First-principles data

Q: What does r2SCAN give for Ni2Si (P4/nmm)?
A: The calculated band gap is 0.00 eV.
In experiments on Ni2Si (Pnma), the band gap is 0 eV (metallic, no gap).

Q: What does r2SCAN give for MoSc2O6 (P42/mnm)?
A: The calculated band gap is 2.14 eV.